Computed values

NaTl2AgF6 (R3, no. 146)
functional: HSE
computed E_gap: 3.54 eV

Sr3Cu2RhO9 (P-3m1, no. 164)
functional: HSE
computed E_gap: 1.02 eV

BaPdO2 (Cmcm, no. 63)
functional: HSE
computed E_gap: 2.41 eV

C16H12CdN2O8 (P2/c, no. 13)
functional: r²SCAN+rVV10
computed E_gap: 2.76 eV

YNiCu3 (Cmcm)
functional: r²SCAN
computed E_gap: 0.00 eV

Y3Cu6Ga5 (Immm, no. 71)
functional: r²SCAN
computed E_gap: 0.00 eV

RbNaCaCl4 (Imma)
functional: r²SCAN+rVV10
computed E_gap: 5.30 eV

Cs3(HPO4)(H2PO4) (Cm, no. 8)
functional: HSE
computed E_gap: 6.55 eV